First-principles data

Task: estimate the r2SCAN meta-GGA result for an In atom (bonded to 5 O; 3.80 Å from the defect) at an O vacancy (charge +2; the missing O was bonded to 3 In; nearest metals In at 2.2 Å, In at 2.4 Å, In at 2.7 Å, Zn at 2.9 Å and In at 3.4 Å) in non-crystalline In-Zn oxide of metal composition In:Zn = 5:1 (remark: not checked against measurements; a learned potential made the glass; without the cell's charged background, about 0.2 eV higher per unit of positive charge; with the core hole its sign may differ).
Answer: initial-state contribution to the In 1s binding energy shift from the average over In atoms in the defect-free film 0.48 eV and In 1s binding energy shift in the initial-state approximation, relative to the same atom without the defect 0.11 eV

Task: estimate the r2SCAN meta-GGA result for an In atom (bonded to 5 O; to 6 O without the defect; 2.71 Å from the defect) at an O vacancy (charge 0; the missing O was bonded to 3 In and 2 Zn; nearest metals Zn at 1.6 Å, In at 1.9 Å, In at 2.4 Å, Zn at 2.4 Å and In at 2.7 Å) in non-crystalline In-Zn oxide of metal composition In:Zn = 1:2 (remark: not checked against measurements; a learned potential made the glass; includes a lasting rearrangement of the glass; with the core hole its sign may differ).
Answer: initial-state contribution to the In 1s binding energy shift from the average over In atoms in the defect-free film 0.35 eV and In 1s binding energy shift in the initial-state approximation, relative to the same atom without the defect 0.19 eV

Q: What does r2SCAN meta-GGA give for an In atom (bonded to 6 O; 3.97 Å from the defect) at an O vacancy holding two H (charge +2; as one H on metal and a hydroxyl; the missing O was bonded to 3 In and 1 Zn; nearest metals Zn at 1.7 Å, In at 2.0 Å, In at 2.6 Å, In at 3.0 Å and In at 3.6 Å) in non-crystalline In-Zn oxide of metal composition In:Zn = 1:3 (remark: not checked against measurements; a learned potential made the glass; without the cell's charged background, about 0.2 eV higher per unit of positive charge; with the core hole its sign may differ)?
A: The initial-state contribution to the In 1s binding energy shift from the average over In atoms in the defect-free film is 0.26 eV and the In 1s binding energy shift in the initial-state approximation, relative to the same atom without the defect is 0.07 eV.

Task: estimate the r2SCAN meta-GGA result for an In atom (bonded to 6 O; 2.51 Å from the defect) at an O vacancy with one H 4.1 Å away (charge -1; as H on metal; the missing O was bonded to 2 In and 2 Zn; the metals nearest to the vacant site are Zn at 1.6 Å, In at 1.8 Å, In at 2.5 Å, In at 3.1 Å and Zn at 3.3 Å) in non-crystalline In-Zn oxide of metal composition In:Zn = 1:1 (remark: not checked against measurements; a learned potential made the glass; metals trap two of the electrons, and in HSE06 such forms are almost never as stable as charge +1; without the cell's charged background, about 0.2 eV higher per unit of positive charge; with the core hole its sign may differ).
Answer: initial-state contribution to the In 1s binding energy shift from the average over In atoms in the defect-free film -0.02 eV and In 1s binding energy shift in the initial-state approximation, relative to the same atom without the defect 0.39 eV